1. tetragonal ordered Zr$_{0.5}$Hf$_{0.5}$C [P4/mmm]: DFT (PBE) c-axis resistivity–mean free path product 28.17 10⁻¹⁶ Ω m²
2. rock salt LaSb [Fm-3m], -3% biaxial strain in the (001) plane: DFT (PBEsol) c-axis resistivity–mean free path product 82.99 10⁻¹⁶ Ω m², strain energy 32.54 meV atom⁻¹, average in-plane stress (σ$_{xx}$ + σ$_{yy}$)/2 (tensile > 0) -5.613 GPa
3. VNb2N3 [P-6m2]: DFT (PBEsol) c-axis resistivity–mean free path product 89.35 10⁻¹⁶ Ω m²
4. β-CoAl, -2% uniaxial strain along [001]: DFT (PBEsol) c-axis resistivity–mean free path product 18.70 10⁻¹⁶ Ω m², strain energy 3.778 meV atom⁻¹, axial stress under uniaxial loading (tensile positive) -5.438 GPa
5. tetragonal TaGeSi [P4/nmm], on the lattice of WGeSi: r2SCAN meta-GGA c-axis resistivity–mean free path product 15.99 10⁻¹⁶ Ω m²
6. AlB2-type ZrB$_2$: r2SCAN meta-GGA c-axis resistivity–mean free path product 24.48 10⁻¹⁶ Ω m²
7. HfN [P63/mmc]: DFT (PBEsol) c-axis resistivity–mean free path product 5.947 10⁻¹⁶ Ω m²
8. hexagonal YPt$_5$ [P6/mmm]: DFT (PBEsol) c-axis resistivity–mean free path product 6.555 10⁻¹⁶ Ω m²
9. tetragonal TaWGe$_4$ [P4/mmm], on the lattice of TaWSi4: DFT (PBEsol) c-axis resistivity–mean free path product 45.44 10⁻¹⁶ Ω m²
10. Li3In2 [R-3m]: DFT (PBE) c-axis resistivity–mean free path product 22.61 10⁻¹⁶ Ω m²
11. tetragonal ordered Zr$_{0.5}$Ti$_{0.5}$N [P4/mmm], 1 + 1 superlattice: r2SCAN meta-GGA c-axis resistivity–mean free path product 6.352 10⁻¹⁶ Ω m²
12. trigonal InAuPdAg [P3m1]: DFT (PBEsol) c-axis resistivity–mean free path product 13.02 10⁻¹⁶ Ω m²
13. rock-salt TiC [Fm-3m], -1% uniaxial strain along [111]: DFT (PBEsol) c-axis resistivity–mean free path product 21.05 10⁻¹⁶ Ω m², strain energy 1.276 meV atom⁻¹, axial stress under uniaxial loading (tensile positive) -4.171 GPa
14. W3Nb2 [R-3m], on the lattice of W3Mo2: DFT (PBEsol) c-axis resistivity–mean free path product 7.467 10⁻¹⁶ Ω m²
15. tetragonal Hf$_2$Ni [I4/mcm]: DFT (PBEsol) c-axis resistivity–mean free path product 19.49 10⁻¹⁶ Ω m²
16. hexagonal ReB$_2$ [P6$_3$/mmc]: DFT (PBEsol) c-axis resistivity–mean free path product 6.178 10⁻¹⁶ Ω m²
17. trigonal In$_3$N$_2$As [P3m1]: DFT (PBEsol) c-axis resistivity–mean free path product 93.53 10⁻¹⁶ Ω m²
18. hexagonal Be [P6$_3$/mmc]: r2SCAN meta-GGA c-axis resistivity–mean free path product 23.21 10⁻¹⁶ Ω m²
19. CaNi2P2 [I4/mmm]: DFT (PBEsol) c-axis resistivity–mean free path product 9.865 10⁻¹⁶ Ω m²
20. tetragonal NaAlSi [P4/nmm]: DFT (PBEsol) (remark: doubtful) c-axis resistivity–mean free path product 669.3 10⁻¹⁶ Ω m²
21. hexagonal Ti$_2$Ga [P6$_3$/mmc], -4.5% biaxial strain in the (0001) plane: DFT (PBEsol) c-axis resistivity–mean free path product 9.358 10⁻¹⁶ Ω m², strain energy 67.86 meV atom⁻¹, average in-plane stress (σ$_{xx}$ + σ$_{yy}$)/2 (tensile > 0) -17.12 GPa
22. TaNbMoC2 [R3m], on the lattice of TaVMoC2: DFT (PBEsol) c-axis resistivity–mean free path product 7.215 10⁻¹⁶ Ω m²
23. tetragonal RhCuTi$_2$ [P4/mmm], on the lattice of RhCuAl2: DFT (PBEsol) c-axis resistivity–mean free path product 8.014 10⁻¹⁶ Ω m²
24. rhombohedral MoB$_2$: DFT (PBEsol) c-axis resistivity–mean free path product 6.671 10⁻¹⁶ Ω m²
25. tetragonal NbSiAs [P4/nmm], at 2 GPa: r2SCAN meta-GGA c-axis resistivity–mean free path product 59.64 10⁻¹⁶ Ω m²
26. TiNbB [P3m1], on the lattice of TiNbC: DFT (PBEsol) c-axis resistivity–mean free path product 24.48 10⁻¹⁶ Ω m²
27. AlB2-type TiB2 [P6/mmm], -4.5% biaxial strain in the (0001) plane, other dimensions held: r2SCAN meta-GGA c-axis resistivity–mean free path product 22.34 10⁻¹⁶ Ω m², strain energy 88.65 meV atom⁻¹, average in-plane stress (σ$_{xx}$ + σ$_{yy}$)/2 (tensile > 0) -40.95 GPa
28. rutile-type IrO$_2$, at 1.5 GPa: DFT (PBEsol) c-axis resistivity–mean free path product 15.45 10⁻¹⁶ Ω m²
29. tetragonal Ti$_2$NbCN$_2$ [I4/mmm]: r2SCAN meta-GGA c-axis resistivity–mean free path product 20.36 10⁻¹⁶ Ω m², Poisson's ratio (Voigt–Reuss–Hill average) 0.219, longitudinal wave velocity of the polycrystalline aggregate 9.587 km/s, transverse sound velocity v$_t$ of the polycrystalline aggregate 5.753 km/s, Debye temperature from elastic constants 875.4 K
30. tetragonal Zr$_2$Ni [I4/mcm]: DFT (PBEsol) c-axis resistivity–mean free path product 12.87 10⁻¹⁶ Ω m²
31. hexagonal IrRu$_5$ [P-6m2]: DFT (PBEsol) c-axis resistivity–mean free path product 4.959 10⁻¹⁶ Ω m²
32. ZrMo$_2$ Laves phase, -2.4% biaxial strain in the (001) plane: DFT (PBEsol) c-axis resistivity–mean free path product 10.61 10⁻¹⁶ Ω m², strain energy 16.28 meV atom⁻¹, average in-plane stress (σ$_{xx}$ + σ$_{yy}$)/2 (tensile > 0) -6.097 GPa